DFT results

TeO2H2 [P4/mmm], on the lattice of TeO2F2 / HSE06+D3(BJ) / energy at which optical absorption first reaches 10 per micrometre: 6.729 eV / reflectivity at 589 nm: 4.720 % / refractive index at 589 nm: 1.555 / imaginary part of the refractive index at 589 nm: 0.000 / refractive index at 193 nm: 1.755 / imaginary part of the refractive index at 193 nm: 0.127
MgLi2SiSe4 [I-42m] / HSEsol / energy at which optical absorption first reaches 10 per micrometre: 4.207 eV / reflectivity at 589 nm: 14.79 % / refractive index at 589 nm: 2.249 / imaginary part of the refractive index at 589 nm: 0.000 / refractive index at 193 nm: 2.449 / imaginary part of the refractive index at 193 nm: 1.417
BaGeAs2O8 [C2/m], ε_biax = +1.6% in the (001) plane, all other strains zero / r²SCAN / energy at which optical absorption first reaches 10 per micrometre: 4.985 eV / reflectivity at 589 nm: 8.607 % / refractive index at 589 nm: 1.830 / imaginary part of the refractive index at 589 nm: 0.000 / refractive index at 193 nm: 2.090 / imaginary part of the refractive index at 193 nm: 0.464
Mg2Zn3S4Te [R3m] / HSE / energy at which optical absorption first reaches 10 per micrometre: 4.197 eV / reflectivity at 589 nm: 16.24 % / refractive index at 589 nm: 2.350 / imaginary part of the refractive index at 589 nm: 0.005 / refractive index at 193 nm: 2.861 / imaginary part of the refractive index at 193 nm: 1.849
C3H3BrO2 [Cmc21], at 3 GPa / DD-r²SCANH / energy at which optical absorption first reaches 10 per micrometre: 5.259 eV / reflectivity at 589 nm: 8.863 % / refractive index at 589 nm: 1.848 / imaginary part of the refractive index at 589 nm: 0.000 / refractive index at 193 nm: 1.331 / imaginary part of the refractive index at 193 nm: 0.605
Al5P2As3 [I-4m2], at 1 GPa / mBJ / energy at which optical absorption first reaches 10 per micrometre: 3.783 eV / reflectivity at 589 nm: 24.21 % / refractive index at 589 nm: 2.937 / imaginary part of the refractive index at 589 nm: 0.000 / refractive index at 193 nm: 1.623 / imaginary part of the refractive index at 193 nm: 2.920
Zr2SiGeO8 [I-4m2] / r²SCAN / energy at which optical absorption first reaches 10 per micrometre: 5.546 eV / reflectivity at 589 nm: 11.46 % / refractive index at 589 nm: 2.023 / imaginary part of the refractive index at 589 nm: 0.000 / refractive index at 193 nm: 2.644 / imaginary part of the refractive index at 193 nm: 0.810
Ga5P2AsSb2 [I-4m2] / GGA-PBEsol / energy at which optical absorption first reaches 10 per micrometre: 1.616 eV / reflectivity at 589 nm: 42.19 % / refractive index at 589 nm: 4.385 / imaginary part of the refractive index at 589 nm: 1.158 / refractive index at 193 nm: 0.954 / imaginary part of the refractive index at 193 nm: 2.539
BaHfS3 [R-3] / GGA-PBEsol / energy at which optical absorption first reaches 10 per micrometre: 2.644 eV / reflectivity at 589 nm: 26.51 % / refractive index at 589 nm: 3.123 / imaginary part of the refractive index at 589 nm: 0.000 / refractive index at 193 nm: 2.159 / imaginary part of the refractive index at 193 nm: 1.945
LiBi2NbO6 [R3], ordering with R3 symmetry, 50% of pairs unlike / HSE12s / energy at which optical absorption first reaches 10 per micrometre: 4.086 eV / reflectivity at 589 nm: 19.39 % / refractive index at 589 nm: 2.574 / imaginary part of the refractive index at 589 nm: 0.000 / refractive index at 193 nm: 2.514 / imaginary part of the refractive index at 193 nm: 1.882
MnTiCl6 [R-3] / GGA-PBEsol / energy at which optical absorption first reaches 10 per micrometre: 1.032 eV / reflectivity at 589 nm: 25.90 % / refractive index at 589 nm: 3.021 / imaginary part of the refractive index at 589 nm: 0.373 / refractive index at 193 nm: 1.732 / imaginary part of the refractive index at 193 nm: 0.612
Ga4PAsSb2 [Amm2], at 1.5 GPa / r²SCAN / energy at which optical absorption first reaches 10 per micrometre: 1.865 eV / reflectivity at 589 nm: 38.40 % / refractive index at 589 nm: 4.121 / imaginary part of the refractive index at 589 nm: 0.733 / refractive index at 193 nm: 1.144 / imaginary part of the refractive index at 193 nm: 2.569
Sb2S3 [R-3c] / HSEsol / energy at which optical absorption first reaches 10 per micrometre: 2.499 eV / reflectivity at 589 nm: 31.90 % / refractive index at 589 nm: 3.596 / imaginary part of the refractive index at 589 nm: 0.023 / refractive index at 193 nm: 1.383 / imaginary part of the refractive index at 193 nm: 2.386 [experiment: Sb2S3 (amorphous): refractive index 3.148 (at 633 nm, ellipsometry)]
Cd5Hg3S8 [P3m1], P3m1 order with 25% unlike pairs / HSE / energy at which optical absorption first reaches 10 per micrometre: 2.750 eV / reflectivity at 589 nm: 19.38 % / refractive index at 589 nm: 2.522 / imaginary part of the refractive index at 589 nm: 0.331 / refractive index at 193 nm: 2.250 / imaginary part of the refractive index at 193 nm: 1.107
Bi4Ti3O12 [I4/mmm], at 7.5 GPa / TASK / energy at which optical absorption first reaches 10 per micrometre: 4.303 eV / reflectivity at 589 nm: 18.78 % / refractive index at 589 nm: 2.530 / imaginary part of the refractive index at 589 nm: 0.000 / refractive index at 193 nm: 2.633 / imaginary part of the refractive index at 193 nm: 1.415 [experiment: Bi4Ti3O12 (phase not stated) at ambient pressure: refractive index 2.59 (single crystal)]
GeSe2 [P4_12_12], [100]–[001] shear strain: +1.5% / GGA-PBEsol / energy at which optical absorption first reaches 10 per micrometre: 1.677 eV / reflectivity at 589 nm: 41.56 % / refractive index at 589 nm: 3.824 / imaginary part of the refractive index at 589 nm: 1.705 / refractive index at 193 nm: 1.831 / imaginary part of the refractive index at 193 nm: 2.017 [experiment: unstrained GeSe2 (phase not stated): refractive index 2.65 (at 589 nm, least principal value)]
PbTiGeO5 [C2/c], at 16 GPa / r²SCAN / energy at which optical absorption first reaches 10 per micrometre: 2.916 eV / reflectivity at 589 nm: 19.01 % / refractive index at 589 nm: 2.546 / imaginary part of the refractive index at 589 nm: 0.001 / refractive index at 193 nm: 2.228 / imaginary part of the refractive index at 193 nm: 1.135
InAl5P2As4 [P3m1] / GGA-PBEsol / energy at which optical absorption first reaches 10 per micrometre: 2.470 eV / reflectivity at 589 nm: 34.20 % / refractive index at 589 nm: 3.812 / imaginary part of the refractive index at 589 nm: 0.135 / refractive index at 193 nm: 1.166 / imaginary part of the refractive index at 193 nm: 2.629
2H-YCuO2, -1.5% (0001) biaxial strain / r²SCAN / energy at which optical absorption first reaches 10 per micrometre: 3.174 eV / reflectivity at 589 nm: 15.81 % / refractive index at 589 nm: 2.320 / imaginary part of the refractive index at 589 nm: 0.000 / refractive index at 193 nm: 2.129 / imaginary part of the refractive index at 193 nm: 0.814
C2N2Te [Cmce] / PBEsol0 / energy at which optical absorption first reaches 10 per micrometre: 5.737 eV / reflectivity at 589 nm: 8.102 % / refractive index at 589 nm: 1.796 / imaginary part of the refractive index at 589 nm: 0.000 / refractive index at 193 nm: 2.498 / imaginary part of the refractive index at 193 nm: 0.598
Sc2Se3 [Pnma] / PBE0-1/3 / energy at which optical absorption first reaches 10 per micrometre: 2.951 eV / reflectivity at 589 nm: 27.40 % / refractive index at 589 nm: 3.197 / imaginary part of the refractive index at 589 nm: 0.001 / refractive index at 193 nm: 2.257 / imaginary part of the refractive index at 193 nm: 2.477
BaAgAlF6 [P312] / r²SCAN / energy at which optical absorption first reaches 10 per micrometre: 6.727 eV / reflectivity at 589 nm: 3.758 % / refractive index at 589 nm: 1.481 / imaginary part of the refractive index at 589 nm: 0.000 / refractive index at 193 nm: 1.698 / imaginary part of the refractive index at 193 nm: 0.053
CuAlS2 [Fdd2] / GGA-PBEsol / energy at which optical absorption first reaches 10 per micrometre: 2.988 eV / reflectivity at 589 nm: 25.32 % / refractive index at 589 nm: 3.022 / imaginary part of the refractive index at 589 nm: 0.093 / refractive index at 193 nm: 3.196 / imaginary part of the refractive index at 193 nm: 1.806 [experiment: CuAlS2 (chalcopyrite, I-42d): refractive index 2.4]
Pb2CaB6O12 [R-3] / HSE / energy at which optical absorption first reaches 10 per micrometre: 6.291 eV / reflectivity at 589 nm: 6.976 % / refractive index at 589 nm: 1.718 / imaginary part of the refractive index at 589 nm: 0.000 / refractive index at 193 nm: 2.415 / imaginary part of the refractive index at 193 nm: 0.307